DFT results

TbIrSi2 [Immm] / PET-OMat-S (machine-learned potential) (remark: without LO-TO splitting) / highest zone-center phonon frequency 417 cm⁻¹
monoclinic Li2LaBiS4 [C2/m, monoclinic] / PET-MAD-S 1.6+D3(BJ) (machine-learned potential) (remark: without LO-TO splitting) / highest zone-center phonon frequency 276 cm⁻¹
tetragonal LiBeP [P4/nmm, tetragonal], biaxial ε_∥ = +1%, (001) plane / PBE (remark: without LO-TO splitting) / highest zone-center phonon frequency 610 cm⁻¹
trigonal SrSn2Si2 [P-3m1, trigonal] / PBEsol (remark: without LO-TO splitting) / highest zone-center phonon frequency 268 cm⁻¹